Mg_{Li} in tetragonal LiNi2P2 in I4/mmm (1 out of 5) was studied in mBEEF, where its near-Fermi-level density of states (DOS, window half-width ≈ 0.4 eV) equals 0.481 states/eV per atom.

monoclinic LaZrNbN3(0 1 0) surface in P21/m (9.9 Å thick) was studied in WC, where its near-Fermi-level density of states (DOS, window half-width ≈ 0.2 eV) equals 0.453 states/eV per atom.

Within HSE06 hybrid DFT, CsI2Br in Pnma is found to have a theoretical band gap Eg of 3.00 eV.

Within HSE06 hybrid DFT, neutral V_{Sr} in rhombohedral strontium nitride hydride in R-3m (28-atom supercell, referenced to the pure elements) is found to have a ΔEf of 4.02 eV.

Within revTPSS, BaMg2Sb2 in C2/c is found to have a theoretical largest energy gap near the Fermi level of 1.163 eV and a theoretical HOMO-LUMO energy gap ΔEHL of 1.163 eV.

Within PET-OMat-S (machine-learned potential), cubic YAl3N4 in Pm-3m (remark: doubtful: the cell and its end members may not have kept one structure) is found to have a ΔE_mix vs. Fm-3m YN and Fm-3m AlN of 441.1 meV per atom.

cubic SrCaSn(1 1 0) surface in F-43m (13.6 Å thick) was studied in WC, where its electron affinity equals 2.95 eV.

Within r2SCAN+rVV10, tetragonal IrNi2Ge2Si in P4mm is found to have a near-Fermi-level density of states (DOS, window half-width ≈ 0.4 eV) of 0.507 states/eV per atom.

Zn substituting for Sn (7-fold site) in Ru3Sn7 in Im-3m (1 in 28) was studied in r2SCAN meta-GGA (remark: doubtful), where its substitutional energy equals 0.94 eV.

Within MACE-MPA-0 (machine-learned potential), neutral V_{Se} (site 2 of 3) in monoclinic Cd2HgSe3 in P21 (24-atom supercell, referenced to the pure elements) is found to have a ΔEf of 1.61 eV.

Within MGGAC, a 2D sheet of triclinic Sb2SeTe2 in P-1 (N = 2 layers) is found to have an E_vac − E_VBM of 5.14 eV.

Within DFT (PBEsol), cubic Be4FeSi in F-43m is found to have a stiffness matrix element C44 of 150.0 GPa and a Poisson's ratio (Voigt–Reuss–Hill average) of 0.153.

Neutral V_{Ga} (site 1 of 4) in triclinic In3Ga4Sb7 in P1 (28-atom supercell, referenced to the pure elements) was studied in SevenNet-l3i5 (machine-learned potential), where its ΔEf equals 0.97 eV.

Nb substituting for Bi in tetragonal scheelite BiVO4 in I41/a (1 in 4) was studied in HSE06 hybrid DFT (remark: doubtful), where its theoretical largest energy gap near the Fermi level equals 1.383 eV.

A 2D sheet of orthorhombic arsenic dioxide in Pnma (N = 2 layers) was studied in HSEsol, where its E_vac − E_VBM equals 9.95 eV.

trigonal Y3Rh2AuZn3 in P31m was studied in r2SCAN meta-GGA, where its cell parameter a equals 7.228 Å and its lattice constant c equals 3.853 Å.

tetragonal FePt2Ni(1 0 0) surface in I-4m2 (3.7 Å thick) was studied in r2SCAN+rVV10 (remark: doubtful), where its spin polarization near EF equals -55.25 %.

monoclinic Ta2Re5 in C2/m was studied in DFT (PBEsol), where its average volume per atom equals 15.4 Å³ per atom.

Within r2SCAN meta-GGA, tetragonal Ti2WAl(1 1 0) surface in P4/mmm (11.4 Å thick) is found to have a mean distance to the closest neighbouring atom of 2.699 Å, an extent of the slab's atomic coordinates along the surface normal of 9.269 Å and a closest atom–atom distance of 2.618 Å.

Within HSE06 hybrid DFT, KCrO2 in P63/mmc (remark: not the ground state) is found to have a theoretical largest energy gap near the Fermi level of 4.122 eV, a theoretical HOMO-LUMO energy gap ΔEHL of 4.122 eV and a largest local spin magnetic moment μ_spin of 2.655 μB.

A neutral Sc vacancy (14-fold site) in Sc5Ge2Te2 in Cmce (36-atom cell, from the pure elements) was studied in DFT-LDA (remark: doubtful: it includes the strain energy of another functional's geometry), where its ΔEf equals 2.02 eV.

Within PET-OMat-S (machine-learned potential), tetragonal Y5CuTe4 in I4/m is found to have a shear modulus (VRH average) of 26.20 GPa, a Hill-averaged Young's modulus of 67.69 GPa, a stiffness matrix element C11 of 104.3 GPa, a stiffness matrix element C12 of 31.52 GPa, a stiffness matrix element C13 of 19.64 GPa and a stiffness matrix element C33 of 138.3 GPa.

Within vdW-DF-C09, monoclinic Sn5BiSe6(0 1 0) surface in C2/m (18.6 Å thick) is found to have a theoretical band gap Eg of 0.00 eV.

Within HSE06 hybrid DFT, the (110) surface of InCu3O2 in Cmce (9.2 Å film) (remark: doubtful: it includes the strain energy of another functional's geometry) is found to have a γ_surf of 0.50 J/m².

Neutral Ge_{Sc} (8-fold site) in orthorhombic Sc3Ge4 in Cmcm (42-atom supercell) was studied in r2SCAN meta-GGA, where its average nearest-neighbor outward relaxation at the defect site equals 0.021 Å and its max. displacement of host atoms equals 0.406 Å.

Within r2SCAN+D3(BJ)-ATM, a neutral P-on-As antisite in Ga4PAs2Sb in P-42m (32-atom cell, from the pure elements) (remark: doubtful: it includes the strain energy of another functional's geometry) is found to have a ΔEf of -0.01 eV.

Within TM, the (110) surface of KAs2 in C2/m (13.7 Å film) is found to have an E_vac − E_VBM of 3.81 eV.

Within PBEsol+DMFT, cubic TiAg3 in Fm-3m is found to have a theoretical band gap Eg of 0.00 eV.

monoclinic Hf2VN2 in C2/m was studied in optB88-vdW (remark: doubtful: it includes the strain energy of another functional's geometry), where its heat of formation equals -1.68 eV per atom.

Within TASK, trigonal SrLaZn2Si2(11-20) surface in P-3m1 (8.4 Å thick) is found to have an electron affinity of 2.73 eV.

Within r2SCAN+SOC, Al substituting for In (next to 2 Ir) in BaIrIn4 in Pmma (1 in 16) (remark: doubtful: it includes the strain energy of another functional's geometry) is found to have a substitutional energy of -0.53 eV.

Within HISS, tetragonal BaAl2Te4 in P4/nbm is found to have a theoretical direct gap Eg,dir of 2.595 eV.